Calculated properties

| formula | space group | case | functional | remark | electronic density of states near the Fermi level (within about 0.2 eV) [states/eV per atom] |
|---|---|---|---|---|---|
| Ge2Si2C | R3m | -3% biaxial strain in the (0001) plane, other dimensions held | PBE+D3(BJ) | - | 0.195 |
| monoclinic Ga2AlInAsBi3 | Cm, monoclinic | on the lattice of Ga2AlInAsSb3 | DFT (LDA) | doubtful | 0.052 |